Calculated properties

Within r2SCAN+rVV10, orthorhombic C8H3F2NO in P212121 is found to have an average net Bader charge per C atom of 0.41 e, an average net Bader charge per H atom of 0.15 e, an average net Bader charge per O atom of -1.16 e, an average net Bader charge per N atom of -1.23 e and an average net Bader charge per F atom of -0.68 e. Within r2SCAN, antiperovskite Ti3TlN is found to have an average net Bader charge per Ti atom of 1.25 e, an average net Bader charge per Tl atom of -1.72 e and an average net Bader charge per N atom of -2.02 e. Within r2SCAN+U, RbTlPuF6 in P-31c is found to have an average net Bader charge per Rb atom of 0.92 e, an average net Bader charge per Tl atom of 0.91 e, an average net Bader charge per Pu atom of 2.72 e and an average net Bader charge per F atom of -0.76 e. Within r2SCAN+rVV10, orthorhombic La2YSb3 (lanthanum yttrium antimonide) in Immm is found to have an average net Bader charge per La atom of 1.59 e, an average net Bader charge per Y atom of 1.76 e and an average net Bader charge per Sb atom of -1.64 e. cubic Ba4CaTa3O12 (barium calcium tantalum oxide) in Im-3m was studied in r2SCAN, where its average net Bader charge per Ba atom equals 1.58 e, its average net Bader charge per Ca atom equals 1.54 e, its average net Bader charge per Ta atom equals 2.85 e and its average net Bader charge per O atom equals -1.37 e. Within r2SCAN, orthorhombic MgFe3B4 (magnesium iron boride) in Cmcm is found to have an average net Bader charge per Mg atom of 1.65 e, an average net Bader charge per Fe atom of 0.10 e and an average net Bader charge per B atom of -0.49 e. Within r2SCAN, orthorhombic intermetallic YMg2Au in Cmcm is found to have an average net Bader charge per Y atom of 1.49 e and an average net Bader charge per Au atom of -3.46 e. BaScGe in P4/nmm was studied in r2SCAN+rVV10, where its average net Bader charge per Ba atom equals 0.98 e, its average net Bader charge per Sc atom equals 1.38 e and its average net Bader charge per Ge atom equals -2.36 e.